La<sub>4</sub>Nd<sub>4</sub>O<sub>7</sub>S<sub>4</sub> (Cm) / r2SCAN meta-GGA / heat of formation -3.26 eV atom⁻¹
Co<sub>10</sub>GeB<sub>3</sub> (Fm-3m), dilute Zn dopant / r2SCAN meta-GGA / ΔH<sub>sol</sub>(Zn on Ge site) 0.28 eV / solution energy of Zn on the Ge site at saturation 0.39 eV / volume change per Zn atom substituting for Ge 1.7 Å³